First-principles data

Within DD-PBE0+SOC, neutral S_{Te} (next to 4 Cd) in Cd₅PbS₃Te₃ (space group Cm) (36 atoms per supercell) is found to have a theoretical largest Eg near the Fermi energy of 1.484 eV and a theoretical occupied-unoccupied gap of 1.484 eV.
A (112̄0) slab of Al₂Ga₂NP₃ (space group R3m) (thickness t = 3.7 Å) was studied in mBEEF, where its E_vac − E_VBM equals 6.2 eV.